Calculated properties

CuInSn2 (P4/mmm) by r²SCAN+D3(BJ) => density of states N(E) averaged over approximately EF ± 0.4 eV 0.404 states/eV per atom
tetragonal Ag2Au (#139), neutral Ag-on-Au antisite, 27-site supercell by HSE06 => density of states N(E) averaged over approximately EF ± 0.4 eV 0.249 states/eV per atom
Rh2PtIn (P4/mmm), Cd substituting for In, 1 in 8 by r²SCAN+D3(BJ)-ATM+SOC => density of states N(E) averaged over approximately EF ± 0.4 eV 0.840 states/eV per atom
trigonal WTaSe3Te (#156) by rVV10 => density of states N(E) averaged over approximately EF ± 0.4 eV 0.444 states/eV per atom
tetragonal SnCuTi2 (#123), Au on the Cu site, 1 out of 8 by GGA-PBEsol => density of states N(E) averaged over approximately EF ± 0.4 eV 1.015 states/eV per atom
ScNi4Cu (F-43m), neutral Cu-on-Sc antisite, 24-atom cell by OFR2 => density of states N(E) averaged over approximately EF ± 0.4 eV 0.963 states/eV per atom
Sr2MgIr4Ge3 (P-4m2), neutral He interstitial, 30-atom cell by GGA-PBEsol => density of states N(E) averaged over approximately EF ± 0.4 eV 0.367 states/eV per atom
orthorhombic ordered Hf2Fe2IrRhAl0.5In1.5 (#42) by GGA-PBEsol => density of states N(E) averaged over approximately EF ± 0.4 eV 0.398 states/eV per atom, energy of mixing ΔE_mix (reference states: Hf2Fe2IrRhAl2 and Hf2Fe2IrRhIn2, both in space group P-4m2) 1.607 meV per atom
triclinic OsSr3O6 (#2) by OFR2 => density of states N(E) averaged over approximately EF ± 0.4 eV 0.342 states/eV per atom, degree of spin polarisation around EF 82.34 %, max. atomic spin moment ms 1.308 μB
rhombohedral GaFe (#166), Al on the Fe site (site 2 of 3), 1 out of 13 by r²SCAN => density of states N(E) averaged over approximately EF ± 0.4 eV 0.426 states/eV per atom, degree of spin polarisation around EF -58.00 %, total spin magnetic moment of the cell 25.85 μB, max. atomic spin moment ms 2.608 μB
tetragonal NiCo2Ti (#123) by GGA-PBEsol => density of states N(E) averaged over approximately EF ± 0.4 eV 0.993 states/eV per atom, degree of spin polarisation around EF -42.18 %, max. atomic spin moment ms 0.887 μB
InAl3B4As8 (Cm), S substituting for As (site 6 of 8), 1 in 24 by HSE06 => density of states N(E) averaged over approximately EF ± 0.4 eV 0.077 states/eV per atom